Calculated properties

PBEsol on HSE06 geometries run on GaAs, Os substituting for Ga (OsGa), charge 0, spin 1/2, about C3v symmetry, nucleus: Ga with 4 As at 2.45 to 2.46 Å, 4.09 Å from the atom with the most spin, mean of 3 alike (remark: sensitive to the k-mesh) finished: spin-up minus spin-down electron count in the atom's Voronoi cell = 0.036 electrons
r2SCAN+rVV10 run on low-cristobalite SiO2(101) with 4.9 F per nm², ligand transfer F* + HfCl4 → Cl* + HfFCl3, which hands Cl to a top Si atom (originally bonded to 3 O and 1 F), 1.63 nm² supercell (remark: not checked against measurements) finished: E_ads before reaction (negative = bound) = -0.45 eV, reaction energy from the separated reactants to the separated products = 0.34 eV, reaction energy to the adsorbed products, referenced to the separated reactants, excluding desorption = -0.17 eV, product desorption energy = 0.51 eV
G0W0@ωB97X-D3(BJ)//ωB97X-D3(BJ) run on gaseous HfOI, name: iodooxohafnium (remark: not checked against measurements) finished: negative of the energy of occupied level 1 relative to vacuum, counted from the highest, degenerate levels grouped = 7.7 eV, negative of the energy of occupied level 2 relative to vacuum, counted from the highest, degenerate levels grouped = 9.9 eV, negative of the energy of occupied level 3 relative to vacuum, counted from the highest, degenerate levels grouped = 10.2 eV, negative of the energy of occupied level 4 relative to vacuum, counted from the highest, degenerate levels grouped = 11.1 eV, negative of the energy of occupied level 5 relative to vacuum, counted from the highest, degenerate levels grouped = 11.5 eV, negative of the energy of occupied level 6 relative to vacuum, counted from the highest, degenerate levels grouped = 11.5 eV
a mean-field microkinetic model on RPBE//rev-vdW-DF2 (worse than guessing on published processes) run on thermally activated (plasma-free) ALD of Ni2Al3 on Ni2Al3(10-11) with Al termination, half-cycles in the order Ni(CO)4, AlH(CH3)2, doses: 10 Pa for 2 s then 100 Pa for 10 s, with 5 s purges (remark: this model missed its lab check; growth from the precursor alone may be false; the model has no sink for the precursor's carbon, so any that stays limits growth; the cycles deposit an excess of the co-reactant's metal, with solid C favoured; the co-reactant alone keeps depositing its own metal) finished: net Al growth per cycle at 100 °C = 1300 atoms/nm², net Ni growth per cycle at 100 °C = 0.00 atoms/nm², net Al growth per cycle at 400 °C = 6600 atoms/nm², net Ni growth per cycle at 400 °C = 0.00 atoms/nm²
DFT-r2SCAN run on bixbyite In2O3 in Ia-3, cubic, Si substituting for O (SiO), net charge +4, off-centre Si in the optimised geometry, akin to an interstitial with an adjacent vacancy finished: Si–In distance (4th nearest In among the neighbors of Si and of its original site) = 4.82 angstrom, k_stretch(Si–In) for the 4th closest In to Si among those adjacent to it or to its initial site = 0.3 eV/Å²
PBEsol on r2SCAN geometries run on an extra Ag atom in amorphous SiOₓ with x = 1.5, mean over cells' lowest sites (remark: not checked against measurements; the glass is a bond-switching model; charge or spin leaves the guest in some cells) finished: transition level ε(+1/0) measured from the VBM = 1.05 eV, transition level ε(0/-1) measured from the VBM = 1.78 eV
HSE06 on r2SCAN geometries run on amorphous In-Ga-Zn oxide (In:Ga:Zn = 3:2:1), In atom (neighbours O at 2.10, 2.13, 2.17, 2.21, 2.24 and 2.53 Å; nearest metal Ga at 3.02 Å; 5.0 Å from the defect) at an O vacancy with one H 3.4 Å away (charge 0; as H on metal; the missing O was bonded to 2 In and 2 Ga; the metals nearest to the vacant site are Ga at 1.9 Å, In at 2.0 Å, Zn at 2.2 Å, Ga at 2.9 Å and Zn at 3.7 Å) (remark: not checked against measurements; a learned potential made the glass; this method's Ga and In couplings were 30 to 70% too small in two measured radicals; the isotropic part lacks core polarization; this form is never the stable one in HSE06) finished: A_iso(¹¹⁵In) = 81.0 MHz, principal ¹¹⁵In hyperfine coupling constant of least magnitude = 79.3 MHz, intermediate-magnitude principal value of the ¹¹⁵In hyperfine tensor = 79.5 MHz, strongest principal hyperfine coupling to the indium-115 nucleus = 84.2 MHz
DFT-r2SCAN run on TaAl3 in I4/mmm, tetragonal, D0₂₂, equal biaxial tensile strain within the (110) plane, zero stress along the plane normal (remark: past the first instability in r2SCAN) finished: perpendicular strain ε⊥ at an in-plane biaxial strain of 14% = -2.8 %, perpendicular strain ε⊥ at an in-plane biaxial strain of 16% = -3.0 %, perpendicular strain ε⊥ at an in-plane biaxial strain of 18% = -3.3 %, perpendicular strain ε⊥ at an in-plane biaxial strain of 20% = -3.5 %, perpendicular strain ε⊥ at an in-plane biaxial strain of 22% = -3.7 %, perpendicular strain ε⊥ at an in-plane biaxial strain of 24% = -3.9 %
HISS run on hexagonal La2O3 in P-3m1, trigonal, F substituting for O (FO), O site surrounded by 6 La atoms averaging 2.73 Å away, m_tot(q = 0) = 1 μB, m_tot(q = -1) = 0 μB, q = -1 not in its ground-state configuration finished: mass-weighted structural difference ΔQ = (Σ mi ΔR_i²)^½ between charge states 0 and -1 = 2.36 amu^½ Å, max. atomic displacement, 0/-1 = 0.08 angstrom
DFT-HSE06 run on Al vacancy near the interface of Si3N4 on the polar faces of Al0.25Ga0.75N, 3.9 Å into the Al0.25Ga0.75N from interface 2 (N-face (000-1) Al0.25Ga0.75N against Si3N4), site bonded to 4 N (remark: one site in one model; a nearby site is lower; a lower state of another sort isn't counted; the defect moves or rebonds away from this site; not converged with the cell's size; this method missed its lab check; includes rebonding) finished: ε_vert(-2→-3) − E_VBM(Al0.25Ga0.75N) = 3.37 eV, energy gained by relaxing the defect in charge state -3 from the geometry of charge state -2 = 0.99 eV, ε_vert(-3→-2) − E_VBM(Al0.25Ga0.75N) = 1.67 eV, energy gained by relaxing the defect in charge state -2 from the geometry of charge state -3 = 0.70 eV, mass-weighted atomic displacement on charge capture or emission, ΔQ (-2/-3) = 20.1 amu^½ Å
LDA on r2SCAN+rVV10 geometries run on a free-standing (100) film of 8 cation layers cut from tetragonal (P42/nmc) Hf0.5Zr0.5O2, indexed on a 3.6 × 3.6 × 5.2 Å cell, Hf and Zr in alternate planes, with 3 × (O replaced by 2 F) on each face per 37 Å² cell (remark: not checked against measurements; it may have no barrier to the lower form; only metastable) finished: magnitude of the vacuum-level offset between the two faces = 0.09 eV
optB88-vdW//rev-vdW-DF2 run on CHCCCHCHCC on Rh(100) (remark: the same calculation in rev-vdW-DF2 missed its lab check) finished: formation energy referenced to gas-phase CH4 and H2 = 7.20 eV
DFT-r2SCAN run on C in Fd-3m, Ba on C's site, charge +2, 2 unpaired electrons finished: minimum principal value of the onsite force-constant tensor Φii of the barium atom = 30.5 eV/Å², middle eigenvalue of the on-site force-constant matrix of Ba = 30.5 eV/Å², on-site IFC of Ba (stiffest axis) = 31.8 eV/Å²
PBEsol on HSE06 geometries run on m-HfO2, F–Sn defect pair (FO–SnHf), charge 0, spin 1/2, on the O site with 3 Hf at a mean 2.08 Å, about C1 symmetry, nucleus: Hf with 7 O at 2.01 to 2.29 Å, 3.84 Å from the atom with the most spin (remark: this charge is never the stable one; the isotropic part lacks core polarization) finished: isotropic component of the ¹⁷⁷Hf hyperfine tensor = 8.63 MHz, ¹⁷⁷Hf anisotropic hyperfine parameter b (A∥ = a + 2b) = 0.59 MHz
LAK on r2SCAN geometries run on melt-quenched amorphous InGaZnO4 (quench rate 270 K/ps), H atom (neighbours In at 1.79 Å (which has 5 O), Zn at 1.96 Å (3 O); nearest O at 2.50 and 2.74 Å) at an O vacancy holding one H (charge 0; as H on metal; the missing O was bonded to 2 In and 1 Ga; nearest metals Ga at 1.9 Å, In at 2.3 Å, Zn at 2.7 Å, In at 2.7 Å and In at 3.6 Å) (remark: not checked against measurements; a learned potential made the glass; it may ionize in a larger cell; this form is never the stable one in HSE06) finished: one-third of the trace of the ¹H hyperfine tensor = 55.3 MHz, principal hyperfine parameter Aii of ¹H (smallest in magnitude) = 51.5 MHz, intermediate-magnitude principal value of the ¹H hyperfine tensor = 52.1 MHz, principal hyperfine parameter Aii of ¹H (largest in magnitude) = 62.2 MHz
a mean-field microkinetic model on r2SCAN+rVV10//rev-vdW-DF2 (worse than guessing on published processes) run on thermal (non-plasma) ALD of MoSi2 on the Mo/Si-terminated tetragonal MoSi2(110) surface, Mo(PF3)6 first, then SiH4, then H2, doses: 10 Pa for 2 s then 100 Pa for 10 s then 100 Pa for 10 s, with 5 s purges (remark: this model missed its lab check; no growth of MoSi2; that may be false, as this functional puts deposition too far uphill) finished: net Mo growth per cycle at 400 °C = 0.00 atoms/nm², net Si growth per cycle at 400 °C = 0.00 atoms/nm²
B3LYP-D4/C-PCM with no outer waters run on [As(C3H2O4)(OH)2]− in water, seesaw, singlet, ligand bound by 2 carboxyl O; ligand, in any protonation state: malonate finished: shortest As–O(carboxyl) bond length = 1.928 angstrom, d_max(As–O_carboxyl) = 2.542 angstrom, minimum arsenic–oxygen bond length to an OH ligand = 1.804 angstrom, maximum As–OH bond distance = 1.812 angstrom
r2SCAN+rVV10//rev-vdW-DF2 run on reaction Co(EtCp)2(g) + 14 HCOOH(g) → Co(s) + 28 CO(g) + 23 H2(g) (remark: this method missed its lab check, putting depositions too far uphill) finished: reaction energy (electronic) = 38.12 eV, Gibbs free energy of reaction at 200 °C and 1 bar partial pressure of each gas = 8.34 eV, Gibbs free energy of reaction at 300 °C and 1 bar partial pressure of each gas = 3.38 eV, Gibbs free energy of reaction at 400 °C and 1 bar partial pressure of each gas = -1.61 eV
LAK on r2SCAN geometries run on amorphous In-Ga-O with In:Ga = 1:2, O atom (bonded to 1 In and 2 Ga; 2.66 Å from the defect) at an O vacancy holding one H (charge -1; as H on metal; the missing O was bonded to 3 Ga; nearest metals Ga at 1.6 Å, Ga at 2.1 Å, Ga at 2.9 Å, In at 3.1 Å and In at 3.4 Å) (remark: such values missed their lab check; a learned potential made the glass; metals trap two of the electrons, and in HSE06 such forms are almost never as stable as charge +1; includes a lasting rearrangement of the glass) finished: ¹⁷O quadrupolar coupling constant C_Q = 4.19 MHz
RPBE on r2SCAN geometries run on W2C in P-31m, trigonal, vacancy-assisted Mg migration, replacing tungsten, with a tungsten-site vacancy as its partner (remark: not checked against measurements; activation energies built on it missed their lab check) finished: barrier to migration parallel to the (001) plane = 3.19 eV, upper limit on the migration energy for diffusion in all three dimensions = 3.28 eV, energy of the highest solute–vacancy exchange transition state above the lowest-energy solute–vacancy pair = 1.42 eV
PBEsol + harmonic transition-state theory on rescaled r2SCAN geometries and vibrations run on Pd in Fm-3m, cubic, migration of the F interstitial, F2 pressure of 1 bar, dilute limit assumed, compound phases excluded (remark: not checked against measurements; run without spin, though r2SCAN would give the crystal moments) finished: common logarithm of the permeability coefficient in atoms per metre per second at 100 °C = -9.0, common logarithm of the permeability coefficient in atoms per metre per second at 400 °C = 3.4, common logarithm of the permeability coefficient in atoms per metre per second at 800 °C = 9.2
HISS + transition-state theory with r2SCAN prefactors run on H interstitial in amorphous In-Si-O (In:Si = 5:1), independent structural model 5 with 155 atoms (remark: a learned potential made the glass; the activation energy is too high, to judge by measurements on In-Ga-Zn oxides) finished: log10 of the defect diffusion coefficient in cm²/s for charge state +1 at 100 °C = -17.8, log10 of the defect diffusion coefficient in cm²/s for charge state +1 at 200 °C = -14.3, log10 of the defect diffusion coefficient in cm²/s for charge state +1 at 300 °C = -12.0, log10 of the defect diffusion coefficient in cm²/s for charge state +1 at 400 °C = -10.4
DFT-r2SCAN run on non-crystalline In–Ga–Zn oxide with [In]:[Ga]:[Zn] = 2:1:3, O atom (neighbours Ga at 1.89 Å (which has 4 O), Zn at 1.96 Å (4 O), Zn at 2.07 Å (4 O), In at 2.38 Å (3 O); 3.18 Å from the defect) at an O vacancy (charge 0; the missing O was bonded to 2 In and 2 Zn; nearest metals In at 1.6 Å, Zn at 1.8 Å, In at 2.3 Å, Zn at 2.5 Å and Zn at 3.4 Å) (remark: not checked against measurements; a learned potential made the glass; with the core hole its sign may differ) finished: initial-state O 1s core-level shift (CLS) from the mean O binding energy in the defect-free film = 0.20 eV, initial-state O 1s core-level shift (CLS) from the same atom's binding energy in the pristine structure = -0.47 eV
DFT-HSE06 run on HfSiO4 in I41/amd, tetragonal, La–Si defect pair (LaHf–SiHf), most stable geometry for each charge state (remark: not checked against measurements) finished: transition level ε(-1/-2) measured from the VBM = 5.42 eV, dε(-1/-2)/dP, referenced to the VBM = 76 meV/GPa, pressure derivative of the (-1/-2) level depth below the conduction-band minimum = -52 meV/GPa
PBEsol on rescaled r2SCAN geometries run on Ta in P42/mnm, neutral Ta vacancy, the lowest of the inequivalent Ta sites (remark: not checked against measurements) finished: defect formation enthalpy ΔHf = 3.1 eV; vs measured: Ta (bcc, Im-3m): vacancy formation energy 2.8 eV
optB86b-vdW on r2SCAN geometries run on PtAl2 in Fm-3m, cubic, vacancy-assisted Os migration, at an Al lattice site with a paired Al vacancy, rich limits bounded by the pure elements or by spontaneously forming vacancies, no competing compounds included (remark: the same calculation in r2SCAN missed its lab check; diffusion in real samples may be far faster) finished: Pt-rich activation energy for diffusion via equilibrium vacancies = 2.56 eV, Al-rich activation energy for diffusion via equilibrium vacancies = 3.88 eV
DFT (LDA) run on rock salt GaN with As on 2.08% of the anion sites, stress-free, Ga48N47As cell (remark: the same calculation in r2SCAN+rVV10 missed its lab check) finished: ΔE relative to wurtzite = 903.2 meV per formula unit
HISS run on Ge dangling bond back-bonded to three Ge atoms near the SiO2/Ge(001) interface, depth in Ge = 1.0 Å, relative to interface 2 (remark: one site in one model; the same calculation in HSE06 failed its lab check on Si and SiC) finished: spacing of the (q/q−1) and (q+1/q) charge transition levels, U_eff = ε(q/q−1) − ε(q+1/q), at q = 0 = 0.57 eV
RPBE run on fcc Ir Σ5(210)[001] symmetric tilt grain boundary with substitutional Th, one Th per 0.17 nm² of grain boundary, 0 K tensile test along the boundary normal without Poisson contraction, 30-site bicrystal, smallest width 3.9 Å, boundary separation 13 Å, strain referenced to the pristine bicrystal length, tensile positive finished: axial stress at an applied strain of 21% = 19.9 GPa
DFT-r2SCAN run on non-crystalline In–Ga–Zn oxide with [In]:[Ga]:[Zn] = 10:1:1, In atom (bonded to 6 O at 2.07 to 2.48 Å) (the higher in coupling of 2 such), quenched, defect-free, sample ID 6 (remark: such values missed their lab check, which had only other elements; a learned potential made the glass; the sign means little, as η is near 1) finished: ¹¹⁵In nuclear quadrupole coupling constant (C_Q) = 196 MHz, electric field gradient asymmetry parameter = 0.97
HSE06 + transition-state theory with a kT/h prefactor run on near-interface N dangling bond back-bonded to three Ga for SiO2 on polar GaN faces, 0.9 Å into the GaN from interface 2, the N face, (000-1), of GaN against SiO2, total charge 0, reaction: N-H + H′2 → N-H′ + HH′ (remark: one path at one site in one model; an end point may not be fully relaxed; not checked against measurements) finished: common logarithm of the forward rate coefficient in s⁻¹, with zero-point correction, at 125 °C = -18.6, common logarithm of the forward rate coefficient in s⁻¹, with zero-point correction, at 400 °C = -5.5, log10 k_−1 (k_−1 in s⁻¹, reverse step, ZPE-corrected) at 125 °C = -18.6, log10 k_−1 (k_−1 in s⁻¹, reverse step, ZPE-corrected) at 400 °C = -5.5
DFT-HSE06 run on zircon-type ZrSiO4, La–La defect pair (LaZr–LaZr), charge +2, spin 2, about C2 symmetry, nucleus: O with 1 Si at 1.60 Å, 1 Zr at 2.15 Å and 1 La at 2.46 Å, 2.4 Å from the atom with the most spin, mean of 2 alike (remark: the defect's images may have set the spin's place) finished: p-orbital spin population in the atom's PAW sphere = 0.095 electrons